DFT results

dissociation of TaHF4 into TaF4 and H in the gas phase
functional: r2SCAN-D4//ωB97X-D3(BJ)
remark: not checked against measurements
0 K bond dissociation energy: 2.89 eV

the gas-phase dissociation Ru(acac)2(CO)2 → Ru(acac)(CO)2 + acac, acac: acetylacetonato
functional: ωB97M-V//ωB97X-D3(BJ)
remark: not checked against measurements
0 K bond dissociation energy: 3.19 eV

gas-phase dissociation Hf(tBu)(OMe)3 → Hf(OMe)3 + tBu
functional: B2GP-PLYP-D3(BJ)//ωB97X-D3(BJ)
remark: not checked against measurements
0 K bond dissociation energy: 2.96 eV

dissociation of WClBr2 into WBr2 and Cl in the gas phase
functional: ωB97M-V//ωB97X-D3(BJ)
remark: not checked against measurements
0 K bond dissociation energy: 4.43 eV

dissociation of ZrCl3(NH2) into ZrCl2(NH2) and Cl in the gas phase
functional: CCSD(T)//ωB97X-D3(BJ)
remark: not checked against measurements
0 K bond dissociation energy: 4.95 eV

gas-phase dissociation SeHEt → SeEt + H
functional: CCSD(T)//ωB97X-D3(BJ)
remark: not checked against measurements
0 K bond dissociation energy: 3.21 eV

the gas-phase dissociation SiH2(NHMe2) → SiH(NHMe2) + H
functional: PBE0-D3(BJ)//ωB97X-D3(BJ)
remark: not checked against measurements
0 K bond dissociation energy: 3.18 eV

CF3CH2OCF2 + CHF2 dissociation channel of the isolated CF3CH2OCF2CHF2 molecule, parent molecule: 1,1,2,2-tetrafluoroethyl 2,2,2-trifluoroethyl ether
functional: ωB97M-V//ωB97X-D3(BJ)
remark: not checked against measurements
0 K bond dissociation energy: 4.07 eV

dissociation of MgH2 into MgH and H in the gas phase
functional: CCSD(T)//ωB97X-D3(BJ)
remark: not checked against measurements
0 K bond dissociation energy: 2.99 eV

dissociation of ReH2 into ReH and H in the gas phase
functional: PBE0-D3(BJ)//ωB97X-D3(BJ)
remark: not checked against measurements; a ground state's spin is unsure
0 K bond dissociation energy: 2.70 eV

dissociation of GeHF3 into GeF3 and H in the gas phase
functional: ωB97M-V//ωB97X-D3(BJ)
remark: not checked against measurements
0 K bond dissociation energy: 3.57 eV

gas-phase dissociation Ru(C4H6)(CO)2 → Ru(CO)2 + 1,3-C4H6, ligand: butadiene
functional: r2SCAN-D4//ωB97X-D3(BJ)
remark: not checked against measurements
0 K bond dissociation energy: 2.78 eV

gas-phase dissociation dmap → CH2NMe2 + MeCHO, parent molecule: 1-dimethylamino-2-propoxyl radical
functional: CCSD(T)//ωB97X-D3(BJ)
remark: not checked against measurements
0 K bond dissociation energy: -0.04 eV

gas-phase dissociation TMCTS → C3H13O4Si4 (SMILES C[SiH]1O[SiH]O[SiH](C)O[SiH](C)O1) + CH3, parent molecule: 2,4,6,8-tetramethylcyclotetrasiloxane
functional: r2SCAN-D4//ωB97X-D3(BJ)
remark: not checked against measurements
0 K bond dissociation energy: 3.74 eV

the gas-phase dissociation Ta(OMe) → Ta + OCH3
functional: B2GP-PLYP-D3(BJ)//ωB97X-D3(BJ)
remark: not checked against measurements; includes a large, rough spin-orbit shift; spin-contaminated; an atom's spin-orbit lowering may be too small
0 K bond dissociation energy: 4.36 eV

SnF4 + AsH3 dissociation channel of the isolated SnF4(AsH3) molecule
functional: r2SCAN-D4//ωB97X-D3(BJ)
remark: not checked against measurements
0 K bond dissociation energy: 0.48 eV

PtI → Pt + I (gas phase)
functional: PBE0-D3(BJ)//ωB97X-D3(BJ)
remark: not checked against measurements; includes a large, rough spin-orbit shift; a ground state's spin is unsure
0 K bond dissociation energy: 2.58 eV

the gas-phase dissociation PHF → PH + F
functional: PBE0-D3(BJ)//ωB97X-D3(BJ)
remark: not checked against measurements
0 K bond dissociation energy: 4.61 eV

gas-phase dissociation AlMeCl → AlCl + CH3
functional: PBE0-D3(BJ)//ωB97X-D3(BJ)
remark: not checked against measurements
0 K bond dissociation energy: 1.57 eV

Se–CF3 bond cleavage in gas-phase Se(CF3)
functional: ωB97M-V//ωB97X-D3(BJ)
remark: not checked against measurements
0 K bond dissociation energy: 2.68 eV

dissociation of ZrCl2(OH) into ZrCl(OH) and Cl in the gas phase
functional: r2SCAN-D4//ωB97X-D3(BJ)
remark: not checked against measurements; a ground state's spin is unsure
0 K bond dissociation energy: 5.37 eV

dissociation of SiClBr2 into SiClBr and Br in the gas phase
functional: CCSD(T)//ωB97X-D3(BJ)
remark: not checked against measurements
0 K bond dissociation energy: 2.09 eV

the gas-phase dissociation CHFClI → CHFI + Cl
functional: PBE0-D3(BJ)//ωB97X-D3(BJ)
remark: not checked against measurements
0 K bond dissociation energy: 3.36 eV

LiI → Li + I (gas phase)
functional: CCSD(T)//ωB97X-D3(BJ)
remark: not checked against measurements
0 K bond dissociation energy: 3.49 eV

the gas-phase dissociation InH(NH2)2 → InH(NH2) + NH2
functional: r2SCAN-D4//ωB97X-D3(BJ)
remark: not checked against measurements
0 K bond dissociation energy: 2.93 eV

the gas-phase dissociation GeMe2(OH)2 → GeMe2(OH) + OH
functional: r2SCAN-D4//ωB97X-D3(BJ)
remark: not checked against measurements
0 K bond dissociation energy: 4.43 eV

dissociation of GeFI into GeF and I in the gas phase
functional: CCSD(T)//ωB97X-D3(BJ)
remark: not checked against measurements
0 K bond dissociation energy: 2.81 eV

dissociation of SiHClI2 into SiHClI and I in the gas phase
functional: PBE0-D3(BJ)//ωB97X-D3(BJ)
remark: not checked against measurements
0 K bond dissociation energy: 3.02 eV

gas-phase dissociation SiMe3(NEt2) → SiMe3 + NEt2
functional: CCSD(T)//ωB97X-D3(BJ)
remark: not checked against measurements
0 K bond dissociation energy: 4.10 eV

gas-phase dissociation Ru(allyl)Cl(CO)3 → Ru(allyl)(CO)3 + Cl
functional: ωB97M-V//ωB97X-D3(BJ)
remark: not checked against measurements
0 K bond dissociation energy: 3.53 eV

dissociation of CF2ClCF2Cl into CF2ClCFCl and F in the gas phase, parent molecule: 1,2-dichlorotetrafluoroethane
functional: CCSD(T)//ωB97X-D3(BJ)
remark: not checked against measurements
0 K bond dissociation energy: 4.94 eV

the gas-phase dissociation HONO → N(OH) + O, parent molecule: nitrous acid
functional: ωB97M-V//ωB97X-D3(BJ)
remark: not checked against measurements
0 K bond dissociation energy: 5.49 eV